compound & system & method & remark & magnetization integrated over the atomic spheres of the NH2 at 6.34 fs [μ_B] & magnetization integrated over the atomic spheres of the NH2 at 15.1 fs [μ_B] & magnetization integrated over the atomic spheres of the NH2 at 25.6 fs [μ_B] & magnetization integrated over the atomic spheres of the NH2 at 42.1 fs [μ_B] & magnetization integrated over the atomic spheres of the NH2 at 61.12 fs [μ_B] \\
\hline
rearranged amorphous Si3N4 with NH2 and NH groups & recoil ejection of NH2 from the surface, single trajectory, recoil energy 6.206 eV, whole NH2 group kicked along the outward surface normal, 1 N–Si bond to the surface, group's N atom 0.75 Å below the topmost atom, 1.16 nm² cell, 0 K & r2SCAN molecular dynamics & a learned potential made the glass & 0.00 & 0.00 & 0.42 & 0.56 & 0.60 \\